{"formula": "otherwise H-covered Si(001)-2×1 with rebonded SB steps", "case": "reaction Si2H6(g) → Si2H5* + H* (dissociative adsorption) at two neighbouring rebonded atoms at a step's foot (bare Si and bare Si), 4.73 nm² cell", "xc": "RPBE//r2SCAN+rVV10", "remark": "not checked against measurements", "reactant adsorption energy (negative if bound) [eV]": 0.23, "energy change on going from the separated reactants to the product [eV]": -1.91}
{"formula": "α-cristobalite SiO2(101) surface with a single-silanol density of 4.9 nm⁻²", "case": "reaction O-SiHCl2* + NH3 → O-SiHCl(NH2)* + HCl (co-reactant's ligand exchange; following O-H* + SiHCl3 → O-SiHCl2* + HCl; the grafted Si is bonded to one O of the surface), 1.63 nm² cell", "xc": "r2SCAN+rVV10", "remark": "not checked against measurements", "reactant adsorption energy (negative if bound) [eV]": -0.75, "net reaction energy including product desorption, from separated reactants to separated products [eV]": 0.18, "reaction energy ΔE, separated reactants → separated products, at the most favorable site found [eV]": 0.04, "E_rxn with the gaseous product still adsorbed, relative to the separated reactants [eV]": -0.35, "desorption energy of the gas-phase product [eV]": 0.53}